At the MS2 level, Mg1 Mn4 S4 Te1 in I-4m2, #119 shows a maximum site-projected spin moment of 4.429 Bohr magnetons.

At the hybrid DFT (HSE06) level, Au4 Cu1 In4 in I-42m, #121 shows a calculated band gap of 0.00 eV.

At the hybrid DFT (HSE06) level, Cu4BeZnGe2Se6Te2 in Pm (-1.6% biaxial strain in the (001) plane) shows a calculated band gap of 0.53 eV.

According to PBEsol+D3, ordered Cd0.875Hg0.125S0.875Se0.125 in R3m, #160 (+2% uniaxial strain parallel to [0001]) has a calculated smallest valence-to-conduction band gap at the same k-point of 0.205 eV.